Simulation summary

With a learned potential, at 300 K with vibrations, on a structure that the potential relaxed and DFT didn't, we obtain for tetragonal MoHo<sub>2</sub>Si<sub>2</sub> (P4/mbm) a volume at 300 K from a machine-learned potential including vibrational effects of 19.52 Å³ per atom.

With a learned potential, at 300 K with vibrations, on a structure that the potential relaxed and DFT didn't, we obtain for Hf2Os3Al9 (Cmcm) a volume at 300 K from a machine-learned potential including vibrational effects of 15.86 Å³ per atom.

Calculations on hexagonal Sn<sub>3</sub>AlNb<sub>2</sub>Zr<sub>3</sub> (P6<sub>3</sub>/mcm) with a learned potential, at 300 K with vibrations, on a structure that the potential relaxed and DFT didn't yield a volume at 300 K from a machine-learned potential including vibrational effects of 19.98 Å³ per atom.

Calculations on cubic MgPd<sub>6</sub>BBi (F-43m) with a learned potential, at 300 K with vibrations, on a structure that the potential relaxed and DFT didn't yield a volume at 300 K from a machine-learned potential including vibrational effects of 15.22 Å³ per atom.